{"formula": "Ba3SeO6", "sg": "#148", "xc": "DFT (r2SCAN)", "frequency of the highest phonon mode [1/cm]": 699, "average phonon frequency [1/cm]": 296, "Θ_D from the first moment of the phonon DOS [K]": 568, "largest frequency gap in the phonon band structure [1/cm]": 116, "phonon zero-point energy E_ZP [meV/atom]": 55.1, "gravimetric heat capacity at constant volume (298 K) [J/g·K]": 0.344}